Calculated properties

formula, space group, case, theory, remark, result
a-InGaZnO4 (cooling rate 3 K/ps), -, "O atom (bonded to 2 In and 1 Ga; 3.13 Å from the defect) at interstitial H (charge +1; as a hydroxyl; nearest metals In at 2.6 Å, In at 2.6 Å, In at 2.6 Å, Zn at 2.7 Å and Zn at 3.0 Å)", HSE06 on r2SCAN geometries, such values missed their lab check; a learned potential made the glass, ¹⁷O quadrupole coupling constant (C_Q) 5.17 MHz
ZrF4 in amorphous form, -, "reaction Zr* + 4 F* + TMEDA(g) → Zr vacancy + ZrF4(TMEDA)(g) (TMEDA = tetramethylethylenediamine) at a top Zr atom (originally bonded to 6 F), cell area 1.39 nm²", RPBE//r2SCAN+rVV10, not checked against measurements; one site of one small amorphous model, overall reaction energy per removed atom 0.44 eV
the aqueous reaction HF + H7FO6Si5 (SMILES F[Si]12O[SiH2]O[SiH](O[SiH2]O1)O[SiH2]O2) → H8F2O6Si5 (SMILES O[SiH2]O[SiH]1O[SiH2]O[Si](F)(F)O[SiH2]O1), -, "undissociated molecules at 1 mol/L in pure water, no explicit solvent", LC-ωPBE-D3(BJ)/SMD//B3LYP-D4, checked against only a few measurements; the continuum hydrates HF too weakly, ΔG_rxn at 25 °C -6.3 kJ/mol
"Hf0.5Zr0.5O2:(Al,H) in the polar Pca2₁ phase, 3.12% cation-site Al and 1.56% anion-site H", -, "σ = 0, Zr16Hf15AlO63H SQS (one configuration), homogeneous P reversal through P4_2/nmc", PBEsol, not checked against measurements, energy barrier for polarization reversal 51.2 meV per formula unit; end-point energy difference of the switching path (final minus initial) at fixed dopant arrangement 14.0 meV per formula unit; switched charge density along c divided by two (Ps) 52.4 μC/cm2
cubic Y2O3, Ia-3, "Al_Y–Al_Y complex, charge -1, spin 1/2, on the Y site with 6 O at a mean 2.28 Å and the Y site with 6 O at a mean 2.28 Å, about C1 symmetry, nucleus: Y with 6 O at 2.21 to 2.41 Å, with the most spin", DD-PBE0 on HSE06 geometries, "hardly checked against measurements for such a metal; the orbital term is left out, and may be large; the isotropic part lacks core polarization", A_iso(⁸⁹Y) -48.4 MHz; anisotropic ⁸⁹Y hyperfine parameter b (A∥ = a + 2b) -4.19 MHz
"iPrOH adsorbed on hydroxylated wurtzite ZnO(0001), with 5.6 bridging OH per nm²", -, "coverage 0.92 per nm², reacted: split into C3H7O (on Zn) and H (on O), 1 O-H bond opened", r2SCAN+rVV10, not checked against measurements; the slab has an unscreened polarization field; other products may be lower, reactive adsorption energy from the gas (negative if exothermic) -1.48 eV
"Ru(0001), with a quarter layer of O in hcp hollows (2×2)", -, "gain peak (mostly the C-H stretch of CH3 bonded to N; the 3rd highest in wavenumber of 3 such) in the infrared difference spectrum (after less before, reacting groups only, field normal to the surface, 20 cm-1 line width) of the step Hf(NMe2)4 → Hf(NMe2)3* + NMe2*, 1.0 nm² cell", r2SCAN+rVV10, not checked against measurements; the product may have lower forms, "per-cell gain in infrared absorption intensity, given as that of one equally tall line 2.5 km/mol"
"ZrO2:Mg,Mo (3.12 and 3.12 cat%, respectively) in the monoclinic P21/c phase", -, "zero stress, one Zr30MgMoO64 special quasirandom structure (SQS)", HSE06 on r2SCAN+rVV10 geometries, not checked against measurements, "HOMO energy relative to the polar Pca2_1 phase, anion-aligned -0.02 eV; anion-aligned conduction band edge, with the polar Pca21 phase's conduction band edge as zero -0.09 eV"
added boron atom in amorphous WSi2, -, "one supercell, rate-limiting saddle of the lowest-barrier percolating path, Si at 1.96 Å and W at 2.08, 2.13 and 2.18 Å nearby, without ZPE", r2SCAN, not checked against measurements; for H in metallic glasses such barriers are mostly above the measured ones; a learned potential made the glass, "Q_perm per atom, from α-rhombohedral B 2.17 eV"
gas-phase formation of V(CH3O)Cl3 and HCl from VCl4 and CH3OH by protonolysis, -, -, ωB97X-D3(BJ), -, length of the new hydrogen–chlorine bond in the second reaction product 1.28 angstrom; BO_Mayer(H–Cl) of the new bond in product 2 0.99
bare TiN(100), -, "surface Ti atom (bonded to 5 N, and to Cl of the adsorbate; level with the adsorbate-free surface's top heavy atom; one of 3 alike) beside intact adsorbed MoOCl4, coverage 0.86 per nm²", r2SCAN ΔSCF on r2SCAN+rVV10 geometries, "its lab check passed, but had no case like this; partly dissociated, with a bond stretched by over 18%; may be in another magnetic state", "Ti 2p3/2 XPS shift due to initial-state effects, measured from the substrate's own peak 0.37 eV"
β-Si3N4(0001) with 6.0 surface NH2 and 6.0 surface NH species per square nanometre, -, "reaction N-WCl4* + NH3 + NH3 → N-WCl3(NH2)* + NH3·HCl (co-reactant's ligand exchange; following N-H* + WCl5 → N-WCl4* + HCl; the grafted W is bonded to one N of the surface; one surface proton has also moved), surface supercell of 1.50 nm²", transition-state theory on RPBE//r2SCAN+rVV10, r2SCAN+rVV10 missed its lab check on barriers; the products lie above the transition state, "log10 of the surface reaction rate constant in s⁻¹, starting from the adsorbed state, at 100 °C -1.7; log10 of the surface reaction rate constant in s⁻¹, starting from the adsorbed state, at 200 °C 1.2; log10 of the surface reaction rate constant in s⁻¹, starting from the adsorbed state, at 300 °C 3.1; log10 of the surface reaction rate constant in s⁻¹, starting from the adsorbed state, at 400 °C 4.4"